Crystal	Space group	System	Functional	Remark	Result
IrRhCoAl3	P4mm	(110) slab, 6.2 Å thick layer	r²SCAN	-	mean nearest-neighbour (NN) spacing 2.505 Å; height difference between the highest and lowest nuclei in the film 4.355 Å; min. internuclear distance 2.427 Å
RuAgF6	P-31c	O atom occupying a F lattice site (OF), 2.78% O doping	r²SCAN	-	total spin moment per cell 17 Bohr magnetons; largest local spin magnetic moment μ_spin 1.801 Bohr magnetons
SnPb3O8	Pm	-	MACE-MPA-0 (machine-learned potential)	-	arithmetic mean of the Voigt and Reuss shear moduli 39.01 GPa; isotropic Young's modulus in the Voigt–Reuss–Hill (VRH) scheme 103.8 GPa; highest Γ-point phonon frequency of the simulation cell 523.7 cm⁻¹; ΔE_mix vs. Pnma PbO2 and Pnma SnO2 10.81 meV per atom; Poisson's ratio (Voigt–Reuss–Hill average) 0.331; polycrystalline longitudinal elastic wave velocity v_l 4.166 km/s
TiAuAl	I4mm	-	HSE06	doubtful: it includes the strain energy of another functional's geometry	formation enthalpy -0.45 eV per atom
fcc Zr	-	(110) slab, 7.9 Å thick layer	HSE06	-	density of electronic states g(E) within roughly 0.2 eV on either side of the Fermi level 0.966 states/eV per atom
NbCuSn	Pnma	(010) surface, 5.8 Å film	r2SCAN+D3(BJ)-ATM	-	density of electronic states g(E) within roughly 0.2 eV on either side of the Fermi level 0.551 states/eV per atom
WCrB	Pnma	neutral vacant W site (VW), 24 atoms/cell	GGA-PBEsol	-	density of electronic states g(E) within roughly 0.4 eV on either side of the Fermi level 0.578 states/eV per atom
Ni6SnTeSe	I4mm	(100) surface, 5.6 Å film	r²SCAN	doubtful: the cells may differ in a second way, such as a distortion that only some of them made, so their differences needn't come from the stated change	surface energy per unit area 1.00 J m⁻²
NaLi2Sb	Fm-3m	-	B1WC	-	computed largest energy gap near the Fermi level 1.420 eV; computed HOMO-LUMO gap 1.420 eV
ThSi2-type YSi2	I41/amd	Zr substituting for Y, 1 in 10	MS1	-	density of electronic states g(E) within roughly 0.4 eV on either side of the Fermi level 0.371 states/eV per atom
Ca2Mg5Y	I4/mmm	(100) surface, 8.0 Å film	r²SCAN	-	work function φ 3.41 eV
MgO	Fm-3m	V substituting for Mg, 1 in 27	r²SCAN	-	total spin moment per cell 3 Bohr magnetons; largest local spin magnetic moment μ_spin 2.366 Bohr magnetons